Computed values

* sapphire (Al$_{2}$O$_{3}$), Mg$_\text{Al}$-Cu$_\text{i}$: HSE06 (remark: the host may rearrange around Mg_Al–Cu_i(-2); Mg_Al–Cu_i can rearrange into a lower defect) metastable (-1/-2) CTL above the VBM 7.21 eV, metastable (-1/-2) CTL below the CBM 0.89 eV
* TiAu$_{2}$Zn(110) surface [Fm$\bar{3}$m], TiAu$_{2}$Zn-terminated, with TiAu$_{2}$Zn beneath: r2SCAN Δz of surface Ti (positive away from the slab center) -0.04 angstrom, Δz of surface Au (positive away from the slab center) -0.03 angstrom, Δz of surface Zn (positive away from the slab center) -0.10 angstrom